Q: What does GGA-PBEsol give for layered hexagonal (held flat) GaN with Er on 25% of the cation sites (stress-free, one quasi-random Ga36Er12N48 cell) (remark: not checked against measurements)?
A: The relative energy with respect to the wurtzite phase is 284.1 meV per formula unit.